Computed values

coincidence interface of NiAl(110) with O-terminated α-quartz SiO2(0001), near-coincidence 15:8 cell, rotated through 30°, SiO2 layer under 2.9% and 0.8% in-plane strain by PBEsol (remark: not checked against measurements; an idealized interface; a lower structure may exist; the partner has distorted; the bare oxygen-rich face may have a lower form; its electronic or magnetic state is unsure) => work of cleaving inside the NiAl, leaving its interfacial layer attached 3.55 J/m²
coincidence interface of NiAl(110) with Al-terminated α-Al2O3(0001), near-coincidence 8:5 cell, rotated through 0°, Al2O3 layer under -1.8% and -3.7% in-plane strain by RPBE (remark: not checked against measurements; an idealized interface; the partner is strained, as a thick film wouldn't be; a lower structure may exist; the conductor's atoms have changed the termination) => work of cleaving inside the NiAl, leaving its interfacial layer attached 2.77 J/m²